{"compound": "Si", "system": "complex formed by a substitutional Se impurity and a substitutional Se impurity (Se_Si–Se_Si), charge +1, spin 1/2, about D3d symmetry, nucleus: Si with 4 Si at 2.35 to 2.36 Å, 4.41 Å from the atom with the most spin, mean of 6 alike", "method": "HSE06", "remark": "probably depends on the cell's size; sensitive to the k-mesh; the isotropic part lacks core polarization", "principal ²⁹Si hyperfine value (smallest in size) [MHz]": -8.03, "principal ²⁹Si hyperfine value (middle in size) [MHz]": -8.15, "principal ²⁹Si hyperfine value (largest in size) [MHz]": -8.26}